{"compound": "triclinic CsMn2P6O18", "space_group": "#2", "method": "r²SCAN", "total magnetic moment per atom [μB/atom]": 0.3}